GGA-PBEsol predicts that Th2N2Te (P-3m1) (compare: structure) has a band gap in PBEsol of 0.63 eV.

GGA-PBEsol gives CaMg₂Al₂₀ (#129) (compare: mixture) a band gap in PBEsol of 0.00 eV.

GGA-PBEsol predicts that ScCu₂GeSi (#129) (compare: mixture) has a band gap in PBEsol of 0.00 eV.

GGA-PBEsol gives SmLu2Pd2 (R-3) (compare: mixture) (remark: 4f levels left out) a band gap in PBEsol of 0.00 eV.